{"formula": "ZrAl₂Mn₃", "sg": "P4/mmm", "xc": "DFT (r2SCAN)", "remark": "without LO-TO splitting", "highest optical phonon frequency at Γ [cm^-1]": 291}
{"formula": "HgZn₃S₂Te₂", "sg": "P3m1", "xc": "Stillinger-Weber (force field)", "remark": "without LO-TO splitting", "highest optical phonon frequency at Γ [cm^-1]": 418}